DFT results

[DFT (LDA)] TiSSe (space group R3m, rhombohedral) (remark: doubtful): near-Fermi-level density of states (DOS, window half-width ≈ 0.2 eV) = 0.314 states/eV per atom